First-principles data

With optB88-vdW//rev-vdW-DF2, we obtain for an adlayer of Cp on Si-terminated IrSi(011) (axes b < a < c) (1.57 nm² cell) (remark: not checked against measurements; at best metastable in rev-vdW-DF2; a forced packing, past saturation) a mean reaction energy per adsorbate for forming the adlayer from CH₄(g) and H₂(g), at 5.7 nm⁻² of 6.11 eV.
Calculations on the reaction O(surface) + 2 HCl(g) → 2 Cl(surface) + H2O(g) on NiO(100), starting from the clean surface, with 2.9 O per nm² each exchanged for 2 Cl (1.38 nm² cell) with rev-vdW-DF2//r2SCAN+rVV10 (remark: not checked against measurements; a rebuilt layer, which a real surface needn't reach) yield a mean ΔE_rxn from zero up to this coverage of -1.66 eV and an average reaction energy from 0.7 per nm² to this coverage of -1.72 eV.
With ωB97M-V//ωB97X-D3(BJ), we obtain for the gas-phase ion-pair formation e⁻ + ZrH2Cl2 → ZrHCl2⁺ + H⁻ + e⁻ (remark: not checked against measurements) a thermochemical threshold E_th(0 K) of 9.89 eV.
With PBEsol ΔSCF on r2SCAN+rVV10 geometries, we obtain for a C atom (in C4H11HfN2; bonded to 3 H and N; one of 3 alike) of the adsorbed product of the step O-Hf(NMe2)3* → O-Hf(NMe2)(NMeCH2)* + HNMe2 (earlier: Hf(NMe2)4 binds at O-H and loses NMe2 as HNMe2) on OH-terminated m-HfO₂(1̄11) (terminal OH: 2.3 nm⁻², bridging OH: 2.3 nm⁻²) (coverage 0.76 per nm²) (remark: its lab check passed, but had no case like this; the product may have lower forms) a BE(C 1s) relative to E_vac of the surface prior to adsorption (single-line experimental calibration) of 290.50 eV.
With optB88-vdW//rev-vdW-DF2, we obtain for the elementary step CH₂CHCHC* → CHCHCHC* + H* on the Si-terminated (210) surface of TiSi (cell with b < c < a) (remark: not checked against measurements) a reaction energy with each species adsorbed separately of -0.27 eV.
With r2SCAN + Landauer transport, we obtain for the N-decorated (112̄1)[11̄00] symmetric tilt grain boundary in hcp Ru (interstitial, 4.77 solute atoms per nm²) (remark: this method missed its lab check on pure metals' clean boundaries; the solute changed the boundary's structure; may not be converged) a change in specific resistance relative to the clean grain boundary of 0.159 fΩ m², a specific resistance of 0.555 fΩ m², an average reflection probability R of 46.6 % and a G/A (Landauer) of 0.8394 ×10¹⁵ S/m².
Calculations on an interstitial O₂ molecule in a-InGaZnO of composition In:Ga:Zn = 4:2:3 (at a site beside a void where it rests at charge 0 as a triplet O2 molecule, with O bonded to In at 2.51 Å, In at 2.64 Å, and O bonded to no metal) with DD-PBE0 (remark: a learned potential made the glass; not checked against measurements, and a related check on crystals missed; one site in one model) yield a correlation energy U including structural relaxation of 0.60 eV.
With transition-state theory on ωB97M-V//r2SCAN+rVV10, we obtain for the reaction [C4H10O2Si]H* + HfCl4 → [C4H10O2Si]HfCl3* + HCl at a full inhibitor layer of butyltrihydroxysilane (bound by Si(nBu)(OH)3 + H* → SiC4H11O2* + H2O; 2.8 per nm²) on a-SiO₂ with a surface OH coverage of 4.1 per nm² (1.45 nm² cell, gas at 10 Pa) (remark: not checked against measurements; one patch of a glass that a learned potential made; the slab has a lower form; with estimated vibrations) an activation energy for reaction out of the adsorbed state from the Arrhenius equation at 250 °C of 0.93 eV, a lg(k/s⁻¹) for the reaction starting from the adsorbed state, 250 °C of 4.1, a log k_b (base 10, backward reaction, s⁻¹) at 250 °C of 11.5, an E_A (Arrhenius) for volatile product desorption at 250 °C of 0.28 eV, a base-10 logarithm of the product desorption rate constant in s⁻¹ at 250 °C of 12.9 and a log10 of the reaction probability at 250 °C of 0.0.
With B2GP-PLYP-D3(BJ)//ωB97X-D3(BJ), we obtain for the gas-phase dissociative electron attachment e⁻ + Si(CH2SiMe3)Cl3 → SiCl3 + CH2SiMe3⁻ (remark: not checked against measurements) a thermochemical threshold E_th(0 K) of 3.25 eV.
Calculations on a 3-atom Ru cluster on bare rutile TiO2(110) (lowest heaped or upright form) with r2SCAN+rVV10 (remark: depends on the slab's thickness) yield a min. d(Ru–Ru), intracluster of 2.34 Å, a d_min to surface O of 2.16 Å, a Q_Bader of the cluster of 0.72 e, a Σm_Hirshfeld over the cluster atoms (spin only) of 6.0 μB and an E_adh (vs. isolated cluster at its as-adsorbed geometry, positive if bound) of 4.59 eV.
Calculations on the gas-phase dissociation SiH2(OSiH3) → SiH2 + SiH3O with ωB97M-V//ωB97X-D3(BJ) (remark: not checked against measurements) yield a bond dissociation energy (BDE) at 0 K of 4.32 eV.
With HSE06 on r2SCAN+rVV10 geometries, we obtain for m-Hf₀.₂₅Zr₀.₇₅O₂ (space group P21/c) with uncompensated oxygen vacancies at 4.69% of oxygen sites (stress-free, one quasi-random Zr24Hf8O61 cell) (remark: not checked against measurements) a calculated band-gap energy (counting any defect levels) of 1.53 eV.
With a collision-limit estimate on ωB97M-V//PBE0-D3(BJ), we obtain for the gas-phase reaction Cu(guan)2 → Cu(guan) + guan (guan: N,N'-diisopropyl-2-dimethylamidoguanidinato) (remark: not checked against measurements) a log10 k_∞ (s⁻¹), upper bound, 200 °C of -10.0, a log10 k_∞ (s⁻¹), upper bound, 300 °C of -4.6 and a log10 k_∞ (s⁻¹), upper bound, 400 °C of -0.7.
Calculations on the gas-phase ion-pair dissociation e⁻ + SeOCl₂ → SeOCl⁺ + Cl⁻ + e⁻ with CCSD(T)//ωB97X-D3(BJ) (remark: not checked against measurements) yield a thermochemical threshold E_th(0 K) of 8.08 eV.
With GGA-PBEsol, we obtain for Mg-substituted wurtzite ZnO (50% cation-site substitution) ((0001) film at +3% biaxial strain, one quasi-random Zn24Mg24O48 cell, single domain) (remark: the same calculation in r2SCAN+rVV10 missed its lab check) a clamped-film piezoelectric coefficient d33,f along the film normal of 27.77 pm/V.
With PBE0-D3(BJ)/SMD//B3LYP-D4, we obtain for H₃PO₄ attack on SiH(NH₂)₂–NHSiH₃ (molecular model of hydrogen-rich SiN_x or polysilazane) in water with cleavage of the Si–N bond (3 further explicit waters, etchant at 1 mol/L, associative path) (remark: this method missed its lab check; probably overstates the barrier, as another protonated group would leave first; ωB97M-V's Si-N barriers are far below those from measured etch rates) a ΔG‡(25 °C, largest rise from reactants or any earlier minimum) of 23.9 kJ mol⁻¹ and a log10 of the Eyring rate constant per bond (s⁻¹) at 25 °C and 1 M etchant of 8.6.
Calculations on Fd-3m Ge with [Te_Ge] = 1.4×10²¹ cm⁻³ (3.12% of lattice sites) (periodic array of neutral dopants, at the undoped r2SCAN lattice, no spin-orbit coupling, conduction band edge taken at L) with r²SCAN (remark: not checked against measurements) yield an energy shift on doping of the lowest component of the split conduction band minimum of -0.483 eV, an unfolding weight of the lowest-energy CBM sublevel of 23 %, an energy shift on doping of the second-lowest component of the split conduction band minimum of -0.090 eV and a spectral weight of the second-lowest level of the split conduction band edge of 74 %.
Calculations on the H-transfer step from adsorbed CH₂OH to the Mo(111) surface, CH₂OH* → HCHO* + H* with optB88-vdW//rev-vdW-DF2 (remark: the same calculation in rev-vdW-DF2 missed its lab check) yield an activation energy (E_a) relative to the adsorbed reactant state of 0.49 eV.
Calculations on the gas-phase dissociation CuCl(CNMe)⁺ → Cu(CNMe) + Cl⁺ (CNMe: methyl isocyanide) with ωB97M-V//ωB97X-D3(BJ) (remark: not checked against measurements; unsure, as CCSD(T) disagrees; the double hybrid and the other functionals disagree) yield a reaction energy for dissociation at 0 K of 9.27 eV.
With optB88-vdW//r2SCAN+rVV10, we obtain for the reaction MoO2Cl2 → MoO2Cl* + Cl* at a full inhibitor layer of aniline (bound by aniline → aniline*; 0.9 per nm²) on amorphous Al₂O₃ bearing 7.2 fluorine atoms per square nanometer (1.11 nm² cell) (remark: not checked against measurements; in the adsorbed product the ligand only bridges to the surface; one patch of a glass that a learned potential made; the slab has a lower form) an energy change of reaction from isolated reactants to adsorbed products of -0.56 eV.
With PBE0-D3(BJ)/SMD//B3LYP-D4 with 12 explicit outer waters, we obtain for the aqueous equilibrium [MoOCl(OH)2(H2O)2] ⇌ [MoOCl(OH)3(H2O)]⁻ + H⁺ (remark: the same calculation in ωB97M-V/SMD missed its lab check; the method's mean absolute error on like measurements is 2.2 log units) a pK_a at 25 °C of 3.4.
With ωB97M-V/SMD//B3LYP-D4, we obtain for the second transition state of Si-O bond rupture in the wet etching of SiO₂ by aqueous HF₂⁻ (cluster model Si(OH)₃-OSi(OH)₃) (no further explicit waters, etchant at 1 mol/L, associative path; at this point: Si-O breaks and H transfer) a Wiberg bond index (WBI) for the Si-O bond to the departing group of 0.27, a partial charge on the central Si from IAO population analysis of 1.94 e and a leaving-oxygen IAO charge of -0.99 e.
Calculations on the gas-phase reaction MoOI2 → MoI2 + O with a collision-limit estimate on PBE0-D3(BJ) with Lindemann falloff (remark: not checked against measurements) yield an upper-limit log10 k (k in s⁻¹) at 300 °C with 100 Pa of N₂ as bath gas of -41.6.
With r2SCAN+rVV10, we obtain for a gain peak (mostly the bend of NH bonded to two Si) in the infrared difference spectrum (after less before, reacting groups only, field normal to the surface, 20 cm-1 line width) of the step N-H* + SiMe3Cl → N-SiMe3* + HCl on β-Si₃N₄(0001) with NH₂ and NH coverages of 6.0 and 6.0 nm⁻² (1.5 nm² cell) (remark: not checked against measurements; the product may have lower forms) an increase in I_IR per cell, reported as one line of the same peak amplitude of 75 km/mol.